rhombohedral nickel carbide, +1% equibiaxial strain in (10-10) by PBEsol → lowest optical phonon at the zone centre (negative if imaginary) 133.5 cm⁻¹
orthorhombic KAlSeTe (I2_12_12_1) by r2SCAN+SOC → volume 32.7 Å³ per atom
cubic ScIrFeGa (F-43m) by MACE-MPA-0 (machine-learned potential) → longitudinal speed of sound in a polycrystal 4.825 km/s, transverse speed of sound in a polycrystal 2.597 km/s, elastic Debye temperature 351.2 K
Al6BSb7 (R3m) by TASK (remark: doubtful: the gap is so narrow that the bands may be crossed or inverted) → calculated smallest direct gap 0.029 eV
cubic CaFeO3 (Pm-3m), on the lattice of SrFeO3 by PBEsol → lowest optical phonon at the zone centre (negative if imaginary) 63.74 cm⁻¹
HfRu2TiO8 (Cmm2) by r²SCAN (remark: without LO-TO splitting) → highest zone-center phonon 755 cm⁻¹
YCuOSe (P4/nmm), at 2.5 GPa by SevenNet-l3i5 (machine-learned potential) → volume 16.2 Å³ per atom
rhombohedral InGa2BAs4 (R3m), biaxially strained by -2.4% in the (0001) plane, cell otherwise fixed by PET-MAD-S 1.6 (machine-learned potential) → lowest optical phonon at the zone centre (negative if imaginary) 41.50 cm⁻¹